[HSE06 hybrid DFT] near-interface C dangling bond with three Si back-bonds at SiO₂ on both polar faces of 4H-SiC, in model 2, 4H-SiC(0001̄) C-face/SiO₂, interface no. 2, 0.9 Å on the semiconductor side (remark: one site in one model; this method missed its lab check): isotropic C-13 hyperfine coupling of the atom with the most spin (charge state 0) = 111.7 MHz